When V2Ru3Te(001) surface [I4/mmm, #139] (slab: large) is calculated with RPBE, the RPBE ΔE_ads(*H) is 0.11 eV, the ΔE_ads(OOH) at the RPBE level is 4.57 eV and the H adsorption energy minus OOH adsorption energy (RPBE) is -4.46 eV. We ran RPBE on Cu3S2(0001) surface [R-3m, #166] (slab: large) and found that its RPBE ΔE_ads(*H) is 0.58 eV.